| Compound | Symmetry | Method | Shear modulus (Hill average) [GPa] | Young's modulus (Hill average) [GPa] | Poisson's ratio (Hill average) | Longitudinal speed of sound in a polycrystal [km/s] | Transverse speed of sound in a polycrystal [km/s] |
|---|---|---|---|---|---|---|---|
| Sc$_2$GaAlS$_5$O | Cm, no. 8 | PBEsol | 36.67 | 95.98 | 0.309 | 6.336 | 3.333 |